DFT results

Ga3GeO6 in #206 by r²SCAN, from the optical spectrum => plasma frequency ω_p of the free electrons 2.11 eV
Cu2SeS in P4/nmm by r²SCAN, from the optical spectrum => plasma frequency ω_p of the free electrons 4.19 eV
Co2Ti10CN4I3 in P-4m2, wavelength: 555, thickness: 200 by r²SCAN, from the optical spectrum => plasma frequency ω_p of the free electrons 2.22 eV
Sc4NbOs4Rh in P4/m by r²SCAN, from the optical spectrum => plasma frequency ω_p of the free electrons 5.61 eV
yttrium bismuth telluride (Y4BiTe3) in #221 by r²SCAN, from the optical spectrum => plasma frequency ω_p of the free electrons 4.83 eV
AlBiLaO4Sr2 in #129, wavelength: 633, thickness: 10 by PBEsol, from the optical spectrum => plasma frequency ω_p of the free electrons 3.65 eV
Ca-La-Ir compound Ca3LaIr in #123, wavelength: 633, thickness: 10 by PBEsol, from the optical spectrum => plasma frequency ω_p of the free electrons 2.88 eV
lutetium nickel oxide (LuNi2O4) in #227 by r²SCAN, from the optical spectrum => plasma frequency ω_p of the free electrons 1.64 eV
Ti3O5 (trititanium pentaoxide) in #12, wavelength: 555, thickness: 200 by r²SCAN, from the optical spectrum => plasma frequency ω_p of the free electrons 1.03 eV
rubidium barium oxide (RbBa3O2) in #63 by r²SCAN, from the optical spectrum => plasma frequency ω_p of the free electrons 1.48 eV
Sr-Pd-Al compound SrPd2Al2 in #129 by r²SCAN, from the optical spectrum => plasma frequency ω_p of the free electrons 5.02 eV
In6Ga in Pbcm by r²SCAN, from the optical spectrum => plasma frequency ω_p of the free electrons 5.29 eV
CsCuMgTe3 in Cmcm by r²SCAN, from the optical spectrum => plasma frequency ω_p of the free electrons 3.81 eV
Ba4Bi3SnO12 in R-3 by r²SCAN+rVV10, from the optical spectrum => plasma frequency ω_p of the free electrons 2.28 eV
scandium hafnium selenide (Sc2HfSe4) in #65 by r²SCAN, from the optical spectrum => plasma frequency ω_p of the free electrons 4.05 eV
barium bismuth oxide (Ba2BiO) in #227 by r²SCAN+rVV10, from the optical spectrum => plasma frequency ω_p of the free electrons 1.86 eV